We ran the study of a defect (r²SCAN+rVV10, against HSE06's band edges) on a H interstitial defect in orthorhombic NaAgSnTe₂ (space group Pnma) and found that its defect's formation energy in mid-gap, under the growth that favours it is 1.65 eV. When a P-for-S substitution in tetragonal Cd₂SiS₄ (space group I4̄2m) is calculated with the study of a defect (r²SCAN+rVV10, against HSE06's band edges), the defect's formation energy in mid-gap, under the growth that favours it is 1.29 eV. When a H interstitial defect in tetragonal ordered In₀.₂₅Al₀.₇₅Sb (space group I4̄2m) is calculated with the study of a defect (r²SCAN, against HSE06's band edges), the defect's formation energy in mid-gap, under the growth that favours it is 1.76 eV. When interstitial H in In2AlAs3 (space group Cmc21) is calculated with the study of a defect (r²SCAN+rVV10, against HSE06's band edges), the defect's formation energy in mid-gap, under the growth that favours it is 1.86 eV. When a Ga-for-Ge substitution in monoclinic Li₂Ag₄Be₃Ge₃S₁₂ (space group Pc) is calculated with the study of a defect (r²SCAN, against HSE06's band edges), the defect's formation energy in mid-gap, under the growth that favours it is 0.06 eV. When a Si-for-Ga substitution in rhombohedral GaAlO₃ (space group R3̄) is calculated with the study of a defect (r²SCAN, against HSE06's band edges, with one trapped carrier's self-interaction removed), the defect's formation energy in mid-gap, under the growth that favours it is 0.46 eV. When P on S's site in RbCuZnS2 (space group I-4m2) is calculated with the study of a defect (r²SCAN+rVV10, against HSE06's band edges, with one trapped carrier's self-interaction removed), the defect's formation energy in mid-gap, under the growth that favours it is 1.47 eV. When a H interstitial defect in trigonal ordered Na₁.₅Li₁.₅Sb (space group P3̄m1) is calculated with the study of a defect (r²SCAN+rVV10, against HSE06's band edges), the defect's formation energy in mid-gap, under the growth that favours it is 0.91 eV. We ran the study of a defect (r²SCAN, against HSE06's band edges) on interstitial Cu in Hf7ZrO16 (space group P1) and found that its defect's formation energy in mid-gap, under the growth that favours it is 3.48 eV and its mid-gap cost of interstitial Cu from its element is 3.48 eV. When a H interstitial defect in tetragonal AuAlTe₂ (space group I4̄2d) is calculated with the study of a defect (r²SCAN, against HSE06's band edges), the defect's formation energy in mid-gap, under the growth that favours it is 1.60 eV. We ran the study of a defect (r²SCAN, against HSE06's band edges, with one trapped carrier's self-interaction removed) on a N-for-O substitution in orthorhombic Li₄Ba₆Sr₆Ag₂Sc₆Hf₃O₂₄Te₆ (space group F222) and found that its defect's formation energy in mid-gap, under the growth that favours it is 2.32 eV. When a H interstitial defect in tetragonal Cu₂CdGeSe₄ is calculated with the study of a defect (r²SCAN, against HSE06's band edges), the defect's formation energy in mid-gap, under the growth that favours it is 1.52 eV. We ran the study of a defect (r²SCAN, against HSE06's band edges, with one trapped carrier's self-interaction removed) on a Cl interstitial defect in rhombohedral CdCN₂ (space group R3̄m) and found that its defect's formation energy in mid-gap, under the growth that favours it is 3.61 eV and its mid-gap cost of interstitial Cl from its element is 1.54 eV. We ran the study of a defect (r²SCAN, against HSE06's band edges) on a F interstitial defect in orthorhombic AlTiSbO₆ (space group Pnc2) and found that its defect's formation energy in mid-gap, under the growth that favours it is 4.10 eV and its mid-gap cost of interstitial F from its element is 1.34 eV. We ran the study of a defect (r²SCAN+rVV10, against HSE06's band edges, with one trapped carrier's self-interaction removed) on a N-for-Se substitution in monoclinic MgBe₄TeSe₄ (space group P2₁) and found that its defect's formation energy in mid-gap, under the growth that favours it is 0.90 eV. We ran the study of a defect (r²SCAN+rVV10, against HSE06's band edges) on a H interstitial defect in orthorhombic In₆Al₆SbAs₁₁ (space group P222₁) and found that its defect's formation energy in mid-gap, under the growth that favours it is 1.67 eV.